DFT results

[transition-state theory on ωB97M-V//r²SCAN+rVV10] amorphous SiO₂ with 4.1×10¹⁴ OH/cm², reaction [C4H7O2]* + Ru(EtCp)2 → EtCp* + [C4H7O2]Ru(EtCp) (Ru(EtCp)2 = bis(ethylcyclopentadienyl)ruthenium) at a full inhibitor layer of butanoic acid (bound by nPrCOOH + OH* → C4H7O2* + H2O; 3.4 per nm²), in-plane cell area 1.45 nm², pressure of the gas 10 Pa (remark: not checked against measurements; a higher saddle may lie on the way; from a constrained structure, not a true saddle; one patch of a glass that a learned potential made; the by-product is still bonded; the separated products may be too high; the slab has a lower form; with estimated vibrations): log10 of net reaction events per site per second at 150 °C, disregarding competing reactions = -43.4, log10 of net reaction events per site per second at 250 °C, disregarding competing reactions = -35.7, log10 of net reaction events per site per second at 350 °C, disregarding competing reactions = -30.5
[transition-state theory on rev-vdW-DF2//r²SCAN+rVV10] bare ruthenium(0001), reaction Hf(NMe2)4 → C8H23HfN4* + H* (by C-H scission; Hf(NMe2)4 = tetrakis(dimethylamido)hafnium) at a full inhibitor layer of butylamine (bound by BuNH2 → C4H10N* + ½ H2; 2.5 per nm²), in-plane cell area 1.57 nm², pressure of the gas 10 Pa (remark: not checked against measurements; assumes that the H is carried off; with estimated vibrations): log10 of net reaction events per site per second at 150 °C, disregarding competing reactions = -9.8, log10 of net reaction events per site per second at 250 °C, disregarding competing reactions = -9.2, log10 of net reaction events per site per second at 350 °C, disregarding competing reactions = -8.7
[transition-state theory on r²SCAN+rVV10] amorphous Si₃N₄ surface with 4.3 NH₂ nm⁻² and 4.3 NH nm⁻², reaction triazole → C2H2N3* + H* (by N-H scission, opening one of the surface's Si-N bonds; triazole = 1,2,4-triazole), in-plane cell area 1.16 nm², pressure of the gas 10 Pa (remark: this method missed its lab check on sticking probabilities; a lower path may exist; an unconfirmed saddle; its edge-sharing tetrahedra may be unusually reactive; one patch of a glass that a learned potential made; the product can fall back, so it assumes a further step that takes 1 s; the slab has a lower form; with estimated vibrations): log10 of net reaction events per site per second at 150 °C, disregarding competing reactions = -3.0, log10 of net reaction events per site per second at 250 °C, disregarding competing reactions = -5.1, log10 of net reaction events per site per second at 350 °C, disregarding competing reactions = -6.5, log10 of net reaction events per site per second at 450 °C, disregarding competing reactions = -7.5
[transition-state theory on r²SCAN+rVV10] bare W(110), reaction HfCp(OMe)3 → Hf(C5H5)(OMe)2* + OMe* (HfCp(OMe)3 = (cyclopentadienyl)trimethoxohafnium) at a full inhibitor layer of (dimethylamino)trimethylsilane (bound by SiMe3(NMe2) → SiC5H14N* + ½ H2; 2.0 per nm²), 1.48 nm² cell, gas at 10 Pa (remark: not checked against measurements; a product has no bond to the surface, and might desorb; from a constrained structure, not a true saddle; its electronic state is in doubt; the inhibitors move aside, over an unknown barrier; the product can fall back, so it assumes a further step that takes 1 s; with estimated vibrations): log10 of net reaction events per site per second at 150 °C, disregarding competing reactions = -28.0, log10 of net reaction events per site per second at 250 °C, disregarding competing reactions = -26.3, log10 of net reaction events per site per second at 350 °C, disregarding competing reactions = -25.1
[transition-state theory on HSE06-D3(BJ)//r²SCAN+rVV10] amorphous HfO₂ with 6.7×10¹⁴ OH/cm², reaction HfCp2Cl2 → Hf(C5H5)2Cl* + Cl* (HfCp2Cl2 = dichlorobis(cyclopentadienyl)hafnium), in-plane cell area 1.19 nm², pressure of the gas 10 Pa (remark: r2SCAN+rVV10 missed its lab check on sticking probabilities; a lower path may exist; one patch of a glass that a learned potential made; the product can fall back, so it assumes a further step that takes 1 s): log10 of net reaction events per site per second at 150 °C, disregarding competing reactions = -1.1, log10 of net reaction events per site per second at 250 °C, disregarding competing reactions = -1.1, log10 of net reaction events per site per second at 350 °C, disregarding competing reactions = -1.9, log10 of net reaction events per site per second at 450 °C, disregarding competing reactions = -3.7